{"compound": "cesium lanthanum selenide (CsLaSe2)", "space_group": "R-3m", "method": "r²SCAN+rVV10", "energy of formation [eV/atom]": -2.10}
{"compound": "Tl3Bi2I9", "space_group": "P-3m1", "method": "r²SCAN+rVV10", "energy of formation [eV/atom]": -0.51}
{"compound": "potassium sodium lithium phosphide (KNaLiP)", "space_group": "P-3m1", "method": "r2SCAN", "energy of formation [eV/atom]": -0.52}
{"compound": "lithium magnesium chloride (LiMgCl3)", "space_group": "R3c", "method": "r2SCAN", "energy of formation [eV/atom]": -2.11}
{"compound": "rubidium perchlorate (RbClO4)", "space_group": "Pnma", "method": "r2SCAN", "energy of formation [eV/atom]": -0.74, "observed": "formation enthalpy -104.5 kcal/mol (298 K)"}
{"compound": "Lu2O2ClF", "space_group": "P4/nmm", "method": "optB86b-vdW", "energy of formation [eV/atom]": -3.58}
{"compound": "calcium tin phosphide (CaSnP2)", "space_group": "P3m1", "method": "r2SCAN", "energy of formation [eV/atom]": -0.47}
{"compound": "WO3", "space_group": "P21/c", "method": "r2SCAN", "energy of formation [eV/atom]": -2.31, "observed": "WO3 (monoclinic, P21/c): formation enthalpy -842.7 kJ/mol (298 K)"}
{"compound": "P4O7S", "space_group": "Pmc2_1", "method": "r²SCAN+rVV10", "energy of formation [eV/atom]": -1.72}
{"compound": "ZrICl3", "space_group": "Pc", "method": "HSE06+D3", "energy of formation [eV/atom]": -1.76}
{"compound": "Bi2LuO4Cl", "space_group": "P4/mmm", "method": "r2SCAN", "energy of formation [eV/atom]": -2.20}
{"compound": "Li2C6I", "space_group": "R3m", "method": "r²SCAN+rVV10", "energy of formation [eV/atom]": -0.32}
{"compound": "tetraaluminium tricarbide (Al4C3)", "space_group": "Fd-3m", "method": "HSE06", "energy of formation [eV/atom]": -0.17, "observed": "Al4C3 (R-3m): formation enthalpy -208.8 kJ/mol (298.15 K)"}
{"compound": "thallium lanthanum selenide (TlLaSe3)", "space_group": "P2_1/m", "method": "r²SCAN+rVV10", "energy of formation [eV/atom]": -1.32}
{"compound": "AgHgAuS2", "space_group": "C2/c", "method": "r2SCAN", "energy of formation [eV/atom]": -0.19}
{"compound": "Ce-Ni compound CeNi2", "space_group": "I4/mmm", "method": "PBE", "energy of formation [eV/atom]": -0.35}